{"formula": "KVCl₆", "sg": "F4̄3m, No. 216", "xc": "AM05", "remark": "doubtful", "electron band mass [m₀]": 2.09}
{"formula": "α-CF4", "sg": "C2/c", "xc": "rev-vdW-DF2", "electron band mass [m₀]": 0.68}
{"formula": "In₄SnSe₄", "sg": "Pa3̄, No. 205", "xc": "HSE06 hybrid DFT", "electron band mass [m₀]": 0.13}
{"formula": "CaO", "sg": "Pm-3m", "case": "at 2 GPa", "xc": "WC", "electron band mass [m₀]": 0.58, "measured": "CaO (phase not stated) at ambient pressure: electron mass 0.5 m_e (700 K, Hall mobility)"}
{"formula": "C4H6", "sg": "C2/m", "xc": "HSE06+D3(BJ)", "electron band mass [m₀]": 0.66}
{"formula": "HgMn₃Se₃Te", "sg": "P3m1, No. 156", "xc": "r2SCAN meta-GGA", "remark": "not the ground state", "electron band mass [m₀]": 0.08}
{"formula": "MgAg2ZrSe4", "sg": "I-4", "case": "+3.6% biaxial strain in the (001) plane", "xc": "r2SCAN meta-GGA", "electron band mass [m₀]": 0.76}
{"formula": "SnSeO₅", "sg": "C2/c, No. 15", "xc": "optB88-vdW", "electron band mass [m₀]": 0.58}
{"formula": "Rb₂AuCuSe₂", "sg": "C2/m, No. 12", "xc": "SG4", "electron band mass [m₀]": 0.33}
{"formula": "Cu₆SnMoS₈", "sg": "F4̄3m, No. 216", "case": "+3.6% shear strain between [110] and [001]", "xc": "DFT (PBEsol)", "electron band mass [m₀]": 0.15}
{"formula": "Li₂Ba₂SbBi", "sg": "P6̄m2, No. 187", "case": "+1.5% shear strain between [0001] and [11-20]", "xc": "HSE06 hybrid DFT", "remark": "doubtful", "electron band mass [m₀]": 0.34}
{"formula": "InAsS₃Se", "sg": "P1, No. 1", "case": "on the lattice of InPS3Se", "xc": "rSCAN", "electron band mass [m₀]": 0.74}
{"formula": "MgCdGe2As4", "sg": "P1", "xc": "DFT (PBEsol)", "remark": "doubtful: the gap is so narrow that the bands may be inverted", "electron band mass [m₀]": 0.03}
{"formula": "MgHgZn₄Te₆", "sg": "P3m1, No. 156", "xc": "DFT-LDA", "electron band mass [m₀]": 0.07}
{"formula": "In₄Ga₂Se₅S", "sg": "P3m1, No. 156", "case": "at 8 GPa", "xc": "GLLB-SC", "remark": "doubtful", "electron band mass [m₀]": 0.34}
{"formula": "Mg4ScAlO7", "sg": "P63/mmc", "xc": "DFT-LDA", "electron band mass [m₀]": 0.42}